Within r2SCAN+rVV10, Zr-doped wurtzite Al0.75Sc0.25N with Zr on 6.25% of cation sites and charge-compensating vacancies on 2.08% of cation sites ((0001) film, εxx = εyy = -2%, single SQS cell (Al32Sc12Zr3N48), single ferroelectric domain) (remark: not checked against measurements) is found to have an elastic constant C11 of 319 GPa, an elastic constant C12 of 170 GPa, an elastic constant C13 of 131 GPa, an elastic constant C33 of 246 GPa and an elastic constant C44 of 91 GPa.

A surface Al atom (bonded to 5 O; 1.5 Å below the adsorbate-free surface's top heavy atom) beside intact adsorbed hexafluoroacetylacetone (enol) on clean α-Al2O3(0001) (surface coverage 0.73 nm⁻²) was studied in r2SCAN ΔSCF on r2SCAN+rVV10 geometries (remark: its lab check passed, but had no case like this; at best metastable, as a reacted form is lower; a bond of the surface opens), where its Al 2p3/2 relative binding energy (substrate line set to zero) equals 0.28 eV, its initial-state part of BE(Al 2p3/2) − BE(substrate Al 2p3/2) equals 0.15 eV and its final-state component of the Al 2p3/2 CLS (referenced to the substrate line) equals 0.13 eV.

A Zn atom (bonded to 4 O at 1.91 to 2.12 Å) in a-InGaZnO (In:Ga:Zn = 1:3:6) (defect-free quenched configuration #1) was studied in r2SCAN with semicore states (remark: such values missed their lab check; a learned potential made the glass), where its ⁶⁷Zn C_Q equals 22.9 MHz.

the gas-phase ion-pair formation e⁻ + imidazole → C3H3N2⁺ (SMILES C1=CN=C[N]1) + H⁻ + e⁻ was studied in CCSD(T)//ωB97X-D3(BJ) (remark: not checked against measurements), where its thermodynamic threshold (T = 0 K) equals 12.95 eV.

Within DFT (r2SCAN), O at the coincidence interface of Rh(111) with Ti(0001) (most stable site, one solute atom per 1.00 nm², matched at 16:13 surface cells, rotated by 13.9°, Ti strained by 1.6% and 1.6%) (remark: an idealized interface, with no sites tried inside the Ti; a lower structure may exist) is found to have a solute-to-nearest-Ti distance for the O solute of 1.91 Å and an O solute Voronoi volume of 10.8 Å³.

the elementary step *SiClOC(CH3)(CHC(CH3)(O)) → *SiOC(CH3)(CHC(CH3)(O)) + *Cl on the Si termination of RhSi(011) (structure type MnP, cell axes b < a < c) was studied in harmonic transition-state theory on rev-vdW-DF2 (remark: this method missed its lab check on barriers), where its base-10 logarithm of the forward reaction rate constant in s⁻¹ at 200 °C equals 7.9, its base-10 logarithm of the forward reaction rate constant in s⁻¹ at 300 °C equals 8.7, its base-10 logarithm of the forward reaction rate constant in s⁻¹ at 400 °C equals 9.3 and its log10 of the site-normalized backward rate constant in s⁻¹ at unit coverages, 300 °C equals 12.1.

Cl trapped at a vacancy of Al in IrAl [Pm-3m] (Cl next to 8 Ir and 6 Al) was studied in RPBE on rescaled r2SCAN geometries (remark: not checked against measurements; the real crystal is probably full of vacancies, unlike this ideal one; the small cell strains the interstitial, raising its energy), where its binding energy of interstitial chlorine to the vacancy excluding ZPE (positive for attraction) equals 3.84 eV and its Cl–vacancy binding energy (relative to interstitial Cl, positive for attraction, with r2SCAN ZPE correction) equals 3.88 eV.

Within rev-vdW-DF2 with HSE06 band edges, La on the Nb site (La(Nb)) in ferroelectric LiNbO3 [R3c, no. 161] (chemical potentials referenced to the elemental phases) (remark: not converged with the cell's size; not checked against measurements) is found to have a formation energy for EF in the middle of the band gap of 2.09 eV and a stable charge state q at midgap EF of -2 e.